Computed values

When CsAg2Bi in Pmmn, no. 59 is calculated with r²SCAN+rVV10 (remark: doubtful: it includes the strain energy of another functional's geometry), the energy of formation is -0.18 eV/atom.
When KSi in P3m1 is calculated with r²SCAN+D3(BJ), the energy of formation is 0.03 eV/atom.
When MgCu2S2Se in I-4m2, no. 119 is calculated with PET-MAD-S 1.6 (machine-learned potential), the energy of formation is -0.66 eV/atom.
We ran DFT-r2SCAN on Ir3Pd3Ge2Si in Amm2, no. 38 and found that its energy of formation is -0.32 eV/atom.